Calculated properties

At the HSE06 on r2SCAN geometries level, an O atom (bonded to 2 In and 2 Ga; 3.83 Å from the defect) at interstitial H (charge -1; as H on metal; nearest metals Ga at 1.8 Å, In at 1.9 Å, Ga at 2.7 Å, Zn at 3.0 Å and In at 3.1 Å) in InGaZnO₄ in the amorphous phase (remark: such values missed their lab check; a learned potential made the glass; usually not the lowest form at this charge) shows a C_Q (e²qQ/h) of ¹⁷O of -2.96 MHz.